Simulation summary

crystal; case; method; remark; electronic adsorption energy ΔE_ads, exothermic negative [eV]
GeMe4 adsorbed on α-cristobalite SiO2(101) with 4.9 single silanols per nm²; molecular adsorption, coverage 0.61 nm⁻²; rev-vdW-DF2//r2SCAN+rVV10; the same calculation in r2SCAN+rVV10 missed its lab check; -0.38